Calculated properties

HSE12s predicts that a neutral N interstitial in MgCo in Fd-3m (24-atom cell) has a density of states within about 0.4 eV of the Fermi energy of 0.315 states/eV per atom, a spin polarisation near the Fermi level of -20.01 % and a maximum site-projected spin moment of 2.157 μB.
r2SCAN+rVV10 gives a Rh_Al center in double perovskite Sr2AlNbO6 (substitution level 1/4) a ΔE_sub of 6.31 eV.